Y2CdO4 (Fd-3m, #227) / PET-OMat, on slabs that it relaxed and DFT didn't / mean surface energy of the equilibrium shape, from slabs that a learned potential alone relaxed 1.02 J/m² / share of the equilibrium shape on its main form of face, from slabs that a learned potential alone relaxed 43 % / flatness of the equilibrium shape, from slabs that a learned potential alone relaxed 1 / elongation of the equilibrium shape, from slabs that a learned potential alone relaxed 1 / sphericity of the equilibrium shape, from slabs that a learned potential alone relaxed 0.95
LaAsS (Pnma, #62) / PET-OMat, on slabs that it relaxed and DFT didn't / mean surface energy of the equilibrium shape, from slabs that a learned potential alone relaxed 0.55 J/m² / share of the equilibrium shape on its main form of face, from slabs that a learned potential alone relaxed 51 % / flatness of the equilibrium shape, from slabs that a learned potential alone relaxed 1.39 / elongation of the equilibrium shape, from slabs that a learned potential alone relaxed 1.09 / sphericity of the equilibrium shape, from slabs that a learned potential alone relaxed 0.88
Zr2Tl2B (P-3m1, #164), face: (0 0 1) / PET-OMat, on slabs that it relaxed and DFT didn't / mean surface energy of the equilibrium shape, from slabs that a learned potential alone relaxed 0.87 J/m² / share of the equilibrium shape on its main form of face, from slabs that a learned potential alone relaxed 38 % / flatness of the equilibrium shape, from slabs that a learned potential alone relaxed 1.79 / elongation of the equilibrium shape, from slabs that a learned potential alone relaxed 1 / sphericity of the equilibrium shape, from slabs that a learned potential alone relaxed 0.86 / share of the equilibrium shape on {001}, from slabs that a learned potential alone relaxed 38 %
Li2HfF6 (P-31m, #162) / PET-OMat, on slabs that it relaxed and DFT didn't / mean surface energy of the equilibrium shape, from slabs that a learned potential alone relaxed 0.30 J/m² / share of the equilibrium shape on its main form of face, from slabs that a learned potential alone relaxed 55 % / flatness of the equilibrium shape, from slabs that a learned potential alone relaxed 1 / elongation of the equilibrium shape, from slabs that a learned potential alone relaxed 1.45 / sphericity of the equilibrium shape, from slabs that a learned potential alone relaxed 0.92
Na2BaSnTe4 (I-42m), face: (0 0 1) / PET-OMat, on slabs that it relaxed and DFT didn't / mean surface energy of the equilibrium shape, from slabs that a learned potential alone relaxed 0.22 J/m² / share of the equilibrium shape on its main form of face, from slabs that a learned potential alone relaxed 32 % / flatness of the equilibrium shape, from slabs that a learned potential alone relaxed 1.01 / elongation of the equilibrium shape, from slabs that a learned potential alone relaxed 1 / sphericity of the equilibrium shape, from slabs that a learned potential alone relaxed 0.93 / share of the equilibrium shape on {001}, from slabs that a learned potential alone relaxed 19 %
B2 FeRh (Pm-3m, #221) / PET-OMat, on slabs that it relaxed and DFT didn't / mean surface energy of the equilibrium shape, from slabs that a learned potential alone relaxed 1.99 J/m² / share of the equilibrium shape on its main form of face, from slabs that a learned potential alone relaxed 69 % / flatness of the equilibrium shape, from slabs that a learned potential alone relaxed 1 / elongation of the equilibrium shape, from slabs that a learned potential alone relaxed 1 / sphericity of the equilibrium shape, from slabs that a learned potential alone relaxed 0.95
AcPaO4 (R-3m, #166) / PET-OMat, on slabs that it relaxed and DFT didn't / mean surface energy of the equilibrium shape, from slabs that a learned potential alone relaxed 0.61 J/m² / share of the equilibrium shape on its main form of face, from slabs that a learned potential alone relaxed 96 % / flatness of the equilibrium shape, from slabs that a learned potential alone relaxed 1 / elongation of the equilibrium shape, from slabs that a learned potential alone relaxed 1.84 / sphericity of the equilibrium shape, from slabs that a learned potential alone relaxed 0.78